Simulation summary

cubic Mo (Im-3m), [110] tensile deformation with full transverse and shear relaxation; r²SCAN (remark: past the first instability in r2SCAN); stiffness of the softest long-wavelength acoustic wave (at 22.5% tensile strain) -6.9 GPa; stiffness of the softest long-wavelength acoustic wave (at 25% tensile strain) -21.2 GPa
AsH3 on a Si(100)-(2×1) slab whose dimer atoms each carry one H, adsorbed without dissociation, 0.85/nm²; r2SCAN+rVV10 (remark: not checked against measurements); adsorption energy (negative if bound) -0.18 eV
hydroxylated (-111) surface of monoclinic HfO2 with 2.3 terminal and 2.3 bridging OH groups per nm², surface O atom (bonded to 3 Hf, and to Hf of the adsorbate; 1.3 Å below the adsorbate-free surface's top heavy atom) beside intact adsorbed HfF4, adsorbed at an areal density of 0.76/nm²; r2SCAN on r2SCAN+rVV10 geometries; Bader charge of O (ground state) -1.36 e; Bader charge of O (with the core hole, counting its charge) -0.82 e
gaseous Te(SiMe3)F, name: fluoro(trimethylsilyl)tellurium; ωB97M-V//ωB97X-D3(BJ) (remark: not checked against measurements); vertical ionization energy 8.24 eV; adiabatic ionization energy 7.96 eV; vertical electron affinity 0.47 eV; adiabatic electron affinity (the anion is rearranged) 1.98 eV; anion vertical detachment energy (the anion is rearranged) 3.34 eV
low-density a-InGaZnO4 (4.75 g/cm³) with interstitial H, averaged over O sites coordinated by 1 In, 2 Ga and 1 Zn; r²SCAN (remark: a learned potential made the glass; not checked against measurements); energy relative to the average O site (charge +1) 0.42 eV
Si vacancy on the Si-terminated (211) surface of CuAl2-type Ta2Si, top atoms rearranged into the most stable geometry found in the bulk-terminated surface cell; RPBE (remark: the same calculation in r2SCAN missed its lab check on pure metals' adatoms; this form of the face wouldn't be stable in equilibrium); migration barrier (along [-111]) 1.27 eV; activation energy of diffusion, formation plus migration (along [-111], stoichiometric crystal at 300 °C) 1.61 eV; migration barrier (across [-111]) 2.41 eV; activation energy of diffusion, formation plus migration (across [-111], stoichiometric crystal at 300 °C) 2.75 eV
orthorhombic tungsten oxide W3O8 (Pbam); r2SCAN+rVV10//rev-vdW-DF2 (remark: not checked against measurements); harmonic enthalpy of formation at 298 K (from solid W and O2 gas at 1 bar) -2.274 eV/atom
single Co adatom on Ta(110) covered by one pseudomorphic W layer; GGA-PBEsol (remark: not checked against measurements; the added element's arrangement is assumed); hopping diffusion barrier in the easiest direction 0.616 eV
Σ13 (320)[001] symmetric tilt grain boundary in rutile SnO2; HSE06 (remark: not checked against measurements; may depend on the cell's size); grain boundary energy 1.783 J/m²
substitutional W at the Se site in a freestanding 2H-WSe2 monolayer under a tensile biaxial strain of 4%; HSE06 (remark: a charge is only barely stable; such values missed their lab check); transition level above valence band (0/-1) 1.45 eV; transition level below conduction band (0/-1) 0.03 eV; transition level relative to the vacuum level (0/-1) -4.14 eV
hydroxylated α-Al2O3(0001), with 15.3 bridging OH per nm², C atom (bonded to 3 H and Al; one of 3 alike) of intact adsorbed AlMe3, coverage 0.73 per nm²; r2SCAN ΔSCF on r2SCAN+rVV10 geometries (remark: not checked against measurements); core-level C 1s binding-energy shift (relative to C bonded to 3 H and Al in gaseous AlMe3) -1.81 eV; initial-state part of the C 1s shift (relative to C bonded to 3 H and Al in gaseous AlMe3) -0.88 eV; final-state (screening) part of the C 1s shift (relative to C bonded to 3 H and Al in gaseous AlMe3) -0.93 eV
SiH2Cl2(ads) → SiHCl2(ads) + H(ads) on Si-terminated IrSi(011) (axes b < a < c); RPBE//rev-vdW-DF2 (remark: the reactant is unbound in this method, so this means little); activation barrier from the adsorbed reactant 0.13 eV
Si0.5Ge0.5(100)-(2×1), with one Cl on each dimer atom, PCl3 adsorbed, 1.22 nm² cell; ωB97M-V//r2SCAN+rVV10 (remark: not checked against measurements; one random arrangement of the alloy); molecular adsorption energy (negative if bound) -0.35 eV
LiYCu2P2 (P-3m1), r2SCAN structure; r2SCAN + SOC + Boltzmann transport with a constant relaxation time (remark: the same calculation in r2SCAN missed its lab check on Hall coefficients for a constant mean free path); ordinary weak-field Hall coefficient at 295 K (negative if electron-like) (field along a) -35.0 ×10⁻¹⁰ m³/C; ordinary weak-field Hall coefficient at 295 K (negative if electron-like) (field along c) 23.9 ×10⁻¹⁰ m³/C; ordinary weak-field Hall coefficient at 295 K (negative if electron-like) (averaged over directions) -15.4 ×10⁻¹⁰ m³/C
2H-WS2 (P63/mmc), C on W's site; DD-RSH-CAM; transition level above valence band (0/-1) 0.61 eV; transition level below conduction band (0/-1) 1.01 eV; transition level above valence band (-1/-2) 1.25 eV; transition level below conduction band (-1/-2) 0.37 eV
gas-phase ion-pair formation e⁻ + BCl3(OMe2) → BCl2(OMe2)⁺ + Cl⁻ + e⁻; CCSD(T)//ωB97X-D3(BJ) (remark: not checked against measurements); thermochemical threshold energy at 0 K 6.61 eV
amorphous In-Ga-Zn-O (In:Ga:Zn = 4:1:1), O atom (bonded to 2 In and 1 Ga; 3.09 Å from the defect) at an O vacancy holding two H (charge +2; as one H on metal and a hydroxyl; the missing O was bonded to 2 In, 1 Ga and 1 Zn; nearest metals In at 1.6 Å, Ga at 2.4 Å, In at 2.5 Å, Zn at 2.8 Å and In at 3.7 Å); HSE06 on r2SCAN geometries (remark: such values missed their lab check; a learned potential made the glass); quadrupole coupling C_Q of ¹⁷O 5.56 MHz
bixbyite In2O3, C-on-In substitution (CIn), C displaced from the C2 In site (C_i–V_In-like), q = +1, without phonon-carrier scattering, 1×10²⁰ defects/cm³; PBEsol (partly with r2SCAN force constants) + T-matrix and Boltzmann transport (remark: the same calculation in r2SCAN missed its lab check on dopants that give free carriers; rough, as an atom is too loosely held to be harmonic); lattice thermal conductivity at 300 K (with only the defect's mass change) 12.2 W/(m K)
amorphous In-Ga-Zn oxide (In:Ga:Zn = 5:1:3), O atom (bonded to 2 In and 1 Zn at 1.94 to 2.10 Å), defect-free, quenched sample 4; r²SCAN (remark: such values missed their lab check; a learned potential made the glass); quadrupole coupling C_Q of ¹⁷O 4.03 MHz; field-gradient asymmetry η 0.42
hydroxylated α-cristobalite SiO2(101) with 4.9 single silanols per nm², reaction O-Hf(NEt2)3* → O-Hf(NEt2)(NEtCHMe)* + HNEt2 (hydrogen transfer between ligands; following O-H* + Hf(NEt2)4 → O-Hf(NEt2)3* + HNEt2; the grafted Hf is bonded to one O and one OH of the surface), in-plane supercell area 1.63 nm²; r2SCAN+rVV10 (remark: other bonds change too); zero-point correction to the reaction energy (to the separated products) 0.02 eV
gaseous GaMe2(NH2), name: amidodimethylgallium; r2SCAN-D4//ωB97X-D3(BJ) (remark: this method's mean absolute error is over its lab check's limit); vertical ionization energy 9.02 eV
ionization of the monoanion [TaF4(OH)2]⁻ to the dianion [TaOF4(OH)]²⁻ and H⁺ in aqueous media; PBE0-D3(BJ)/SMD//B3LYP-D4 with no outer waters and a literature proton hydration energy (remark: the same calculation in ωB97M-V/SMD missed its lab check; the method's mean absolute error on like measurements is 4.1 log units); pKa at 25 °C 11.3
monoclinic ZrO2, La-on-Zr substitution (LaZr), charge +1, spin 1, about C1 symmetry, nucleus: Zr with 7 O at 2.01 to 2.35 Å, 2.13 Å from the atom with the most spin; HSE06 (remark: a lower, rearranged state exists; the isotropic part is numerically unsure by about 3 MHz; the isotropic part lacks core polarization); principal ⁹¹Zr hyperfine value (smallest in size) 6.37 MHz; principal ⁹¹Zr hyperfine value (middle in size) 7.83 MHz; principal ⁹¹Zr hyperfine value (largest in size) 8.66 MHz
cubic Ru-Al compound RuAl (Pm-3m), slip by [001] on (110), stretched by 3% perpendicular to the plane, with the work term for that constant stress included; LDA on r2SCAN geometries (remark: not checked against measurements); unstable stacking fault energy (relaxed only along the normal) 933 mJ/m²